Calculated properties

monoclinic Ba5SnTe6 (C2/m, monoclinic), antimony replacing tin
functional: HSE06
E(+/−) - E_VBM: 1.64 eV
E_CBM - E(+/−): 0.66 eV
E(−/2−) - E_VBM: 2.02 eV
E_CBM - E(−/2−): 0.28 eV
E(2−/3−) - E_VBM: 2.03 eV
E_CBM - E(2−/3−): 0.26 eV